According to PBEsol ΔSCF on r2SCAN geometries, a Ti atom (bonded to 6 N at 2.08 to 2.37 Å; bonded to the added N; in the electrode's outer plane) at N on O's site (2.4 Å into the amorphous HfO2 from the electrode's outer plane) in a stack of non-crystalline HfO2 confined between the (001) faces of two TiN electrodes (remark: atoms' shifts narrowly missed their lab check; one small model of the interface; the stack has a lower, rebuilt form; includes a wider rearrangement of the stack) has a Ti 2p binding energy shift with respect to the same atom without the defect of -0.08 eV, an initial-state term of ΔE_B(Ti 2p) relative to the same atom in the defect-free model of -0.07 eV and a Ti 2p chemical shift due to final-state effects, relative to the same atom in the defect-free system of -0.01 eV.
According to r2SCAN ΔSCF, C on O's site next to Ti on Zr's site in monoclinic ZrO2 (space group P21/c) (charge +2, on the O site with 3 Zr at 2.05 to 2.16 Å, atom: Ti with 6 O at 1.95 to 2.34 Å and 1 C at 1.98 Å, part of the defect) (remark: such values missed their lab check, which had only other elements) has a Ti 2p core-level shift with respect to Ti_Zr in the 0 charge state of -1.12 eV, an initial-state term of ΔE_B(Ti 2p) (reference: Ti on the Zr site, defect charge 0) of -1.17 eV and a core-hole screening contribution to the Ti 2p binding-energy shift with respect to substitutional Ti_Zr with charge 0 of 0.05 eV.
According to r2SCAN ΔSCF, the Ti-N pair (Ti_Hf–N_i) in monoclinic HfO2 (space group P2_1/c) (charge -1, on the O site with 3 Hf at 2.04 to 2.14 Å, atom: Ti with 7 O at 1.94 to 2.50 Å and 1 N at 1.98 Å, part of the defect) (remark: such values missed their lab check, which had only other elements) has a Ti 2p core-level shift with respect to Ti_Hf in the 0 charge state of -1.04 eV, an initial-state term of ΔE_B(Ti 2p) (reference: Ti on the Hf site, defect charge 0) of -0.94 eV and a core-hole screening contribution to the Ti 2p binding-energy shift with respect to substitutional Ti_Hf with charge 0 of -0.10 eV.
At the r2SCAN ΔSCF level, a Ti atom (bonded to 1 O at 1.84 Å and 5 N at 2.10 to 2.22 Å; bonded to the added O; in the electrode's outer plane) at interstitial O (1.8 Å into the amorphous SiO2 from the electrode's outer plane) in a stack of TiN(001)/a-SiO2/TiN(001) (+1.7 O/nm²) (remark: atoms' shifts narrowly missed their lab check; one small model of the interface) shows a Ti 2p binding energy shift with respect to the same atom without the defect of 0.60 eV.
According to r2SCAN ΔSCF, the Ge-Ti pair (Ge_Al–Ti_Al) in AlN (charge -2, atom: Ti with 4 N at 1.89 to 2.33 Å and 1 Ge at 2.40 Å, part of the defect) (remark: such values missed their lab check, which had only other elements) has a Ti 2p core-level shift with respect to Ti_Al in the +1 charge state of -4.56 eV, an initial-state term of ΔE_B(Ti 2p) (reference: Ti on the Al site, defect charge +1) of -3.95 eV and a core-hole screening contribution to the Ti 2p binding-energy shift with respect to substitutional Ti_Al with charge +1 of -0.61 eV.
At the HSE06 ΔSCF on r2SCAN geometries level, Cr on the Ti site (Cr_Ti) in rutile O2Ti (space group P4_2/mnm) (charge +2, atom: Ti with 6 O at 1.84 to 2.22 Å, 3.6 Å from the defect) (remark: such values missed their lab check, which had only other elements) shows a Ti 2p XPS chemical shift relative to the defect-free host of -0.16 eV.